* 4H-silicon carbide, H-P pair (Hᵢ–P_C), energetically preferred configuration in each charge state: HSE06 hybrid DFT (remark: not checked against measurements) change in defect formation energy at -1.5% volumetric strain under hydrostatic deformation, charge state 0 312 meV, change in defect formation energy at +1.5% volumetric strain under hydrostatic deformation, charge state 0 -303 meV, change in defect formation energy at -2% biaxial strain in the (001) plane for charge state 0 713 meV, change in defect formation energy at +2% biaxial strain in the (001) plane for charge state 0 -689 meV, E_form(ε = -1%) − E_form(ε = 0), uniaxial σ ∥ [100], q = 0, lowest-energy orientation 136 meV, E_form(ε = +1%) − E_form(ε = 0), uniaxial σ ∥ [100], q = 0, lowest-energy orientation -142 meV
* ZB indium phosphide, Si substituting for P (Si_P), energetically preferred configuration in each charge state: HSE06 hybrid DFT hydrostatic strain-induced shift in formation energy for charge state q = -1 at ΔV/V = -1.5%, with EF at the valence band maximum 30 meV, hydrostatic strain-induced shift in formation energy for charge state q = -1 at ΔV/V = +1.5%, with EF at the valence band maximum -31 meV, formation energy shift for q = -1 at EF = EV under -2% in-plane biaxial strain on (001), energetically preferred orientation -37 meV, formation energy shift for q = -1 at EF = EV under +2% in-plane biaxial strain on (001), energetically preferred orientation -166 meV, E_form(ε = -1%) − E_form(ε = 0), uniaxial σ ∥ [110], q = -1, EF = EV, lowest-energy orientation -42 meV, E_form(ε = +1%) − E_form(ε = 0), uniaxial σ ∥ [110], q = -1, EF = EV, lowest-energy orientation -42 meV
* ordered Hf₀.₅Zr₀.₅O₂ [Pc, #7], vacancy-W pair (V_Zr–W_Hf), atomically ordered alloy, global-minimum geometry for each charge state q: HSE06 hybrid DFT (remark: the supercell may bias an open shell's anisotropy; not checked against measurements) hydrostatic strain-induced shift in formation energy for charge state q = -3 at ΔV/V = -1.5%, with EF at the valence band maximum 99 meV, hydrostatic strain-induced shift in formation energy for charge state q = -3 at ΔV/V = +1.5%, with EF at the valence band maximum -126 meV, E_form(ε_biax = -2%) − E_form(ε_biax = 0), (001) plane, q = -3, EF = EV -56 meV, E_form(ε_biax = +2%) − E_form(ε_biax = 0), (001) plane, q = -3, EF = EV -215 meV, ΔE^f (q = -3, EF = Ev, σ ∥ [100], ε = -1%) -46 meV, ΔE^f (q = -3, EF = Ev, σ ∥ [100], ε = +1%) 15 meV
* monoclinic HfO2 [P21/c], C on O's site next to interstitial H, in its lowest form at each charge: HSE06 hybrid DFT (remark: not checked against measurements) hydrostatic strain-induced shift in formation energy for charge state q = -1 at ΔV/V = -1.5%, with EF at the valence band maximum 135 meV, hydrostatic strain-induced shift in formation energy for charge state q = -1 at ΔV/V = +1.5%, with EF at the valence band maximum -113 meV, E_form(ε_biax = -2%) − E_form(ε_biax = 0), (001) plane, q = -1, EF = EV 241 meV, E_form(ε_biax = +2%) − E_form(ε_biax = 0), (001) plane, q = -1, EF = EV -174 meV, ΔE^f (q = -1, EF = Ev, σ ∥ [100], ε = -1%) 53 meV, ΔE^f (q = -1, EF = Ev, σ ∥ [100], ε = +1%) -49 meV
* fcc gold, vanadium on a lattice site: DFT (PBEsol) (remark: this method missed its lab check) hydrostatic strain-induced shift in formation energy at ΔV/V = -1.5% -36 meV, hydrostatic strain-induced shift in formation energy at ΔV/V = +1.5% 32 meV, ΔEf at -2% biaxial strain in the (111) plane -64 meV, ΔEf at +2% biaxial strain in the (111) plane 5 meV, strain-induced shift in formation energy, uniaxial stress along [100], ε = -1% -4 meV, strain-induced shift in formation energy, uniaxial stress along [100], ε = +1% -2 meV
* wurtzite GaN [P63mc], vacancy of Ga next to a vacancy of N, in its lowest form at each charge: HSE06 hybrid DFT (remark: not checked against measurements) hydrostatic strain-induced shift in formation energy for charge state q = -2 at ΔV/V = -1.5%, with EF at the valence band maximum -47 meV, hydrostatic strain-induced shift in formation energy for charge state q = -2 at ΔV/V = +1.5%, with EF at the valence band maximum 16 meV, E_form(ε_biax = -2%) − E_form(ε_biax = 0), (001) plane, q = -2, EF = EV -368 meV, E_form(ε_biax = +2%) − E_form(ε_biax = 0), (001) plane, q = -2, EF = EV -174 meV, E_form(ε = -1%) − E_form(ε = 0), uniaxial σ ∥ [100], q = -2, EF = EV, lowest-energy orientation -124 meV, E_form(ε = +1%) − E_form(ε = 0), uniaxial σ ∥ [100], q = -2, EF = EV, lowest-energy orientation -44 meV
* cuprite cuprous oxide, N substituting for O (N_O), energetically preferred configuration in each charge state: HSE06 hybrid DFT (remark: not checked against measurements) hydrostatic strain-induced shift in formation energy for charge state q = -1 at ΔV/V = -1.5%, with EF at the valence band maximum -28 meV, hydrostatic strain-induced shift in formation energy for charge state q = -1 at ΔV/V = +1.5%, with EF at the valence band maximum 27 meV, formation energy shift for q = -1 at EF = EV under -2% in-plane biaxial strain on (001), energetically preferred orientation -68 meV, formation energy shift for q = -1 at EF = EV under +2% in-plane biaxial strain on (001), energetically preferred orientation -88 meV, E_form(ε = -1%) − E_form(ε = 0), uniaxial σ ∥ [110], q = -1, EF = EV, lowest-energy orientation -25 meV, E_form(ε = +1%) − E_form(ε = 0), uniaxial σ ∥ [110], q = -1, EF = EV, lowest-energy orientation -16 meV
* monoclinic gallium oxide, Bi substituting for Ga (Bi_Ga), energetically preferred configuration in each charge state: HSE06 hybrid DFT (remark: not checked against measurements) hydrostatic strain-induced shift in formation energy for charge state q = +2 at ΔV/V = -1.5%, with EF at the valence band maximum 181 meV, hydrostatic strain-induced shift in formation energy for charge state q = +2 at ΔV/V = +1.5%, with EF at the valence band maximum -181 meV, E_form(ε_biax = -2%) − E_form(ε_biax = 0), (001) plane, q = +2, EF = EV 312 meV, E_form(ε_biax = +2%) − E_form(ε_biax = 0), (001) plane, q = +2, EF = EV -135 meV, ΔE^f (q = +2, EF = Ev, σ ∥ [100], ε = -1%) 14 meV, ΔE^f (q = +2, EF = Ev, σ ∥ [100], ε = +1%) -14 meV